Computed values

Crystal & Symmetry & Theory & Tuned share of exact exchange at short range [%] & Spread of the Wannier function that it's tuned on [Å²] \\
\hline
In2AlN3 & No. 36 & an optimally tuned hybrid (PBE-based) & 19.2 & 1.97 \\
wurtz-stannite Li2CdSnS4 & - & an optimally tuned hybrid (PBE-based) & 34.1 & 1.89 \\
Cs2LaIO6 & No. 225 & an optimally tuned hybrid (PBE-based) & 24.1 & 1.91 \\
BiCdO2I & No. 38 & an optimally tuned hybrid (PBE-based) & 37.2 & 2.81 \\
Cs3AuPb4 & No. 59 & an optimally tuned hybrid (PBE-based) & 27.9 & 7.68 \\
CdGeN2 & No. 122 & an optimally tuned hybrid (PBE-based) & 18.5 & 1.59 \\
BaHgO2 & No. 194 & an optimally tuned hybrid (PBE-based) & 23.8 & 1.63 \\
YCuOSe & R-3m & an optimally tuned hybrid (PBE-based) & 31.1 & 2.45 \\
Sb2SeS2 & No. 4 & an optimally tuned hybrid (PBE-based) & 25.0 & 2.86 \\
LiInS2 & No. 8 & an optimally tuned hybrid (PBE-based) & 37.6 & 1.96 \\
Cs2PtI6 & Fm-3m & an optimally tuned hybrid (PBE-based) & 39.5 & 4.18 \\
KAgF2 & No. 141 & an optimally tuned hybrid (PBE-based) & 46.8 & 2.23 \\